S adsorbed on Ru(10-10), 1.4 S atoms/nm², most stable site; rev-vdW-DF2; vibrational frequency of S in the fixed host (lowest of three modes): 166 cm⁻¹; vibrational frequency of S in the fixed host (middle of three modes): 168 cm⁻¹; vibrational frequency of S in the fixed host (highest of three modes): 326 cm⁻¹
subsurface sulfur occupying an interstitial position in Si-terminated NbSi2(10-12), 1.0 S atoms/nm², most stable site up to 2.15 Å deep; rev-vdW-DF2 (remark: a host atom moved far off its site; metastable, as a structure with a displaced host atom lies over 1 eV lower); vibrational frequency of S in the fixed host (lowest of three modes): 216 cm⁻¹; vibrational frequency of S in the fixed host (middle of three modes): 284 cm⁻¹; vibrational frequency of S in the fixed host (highest of three modes): 439 cm⁻¹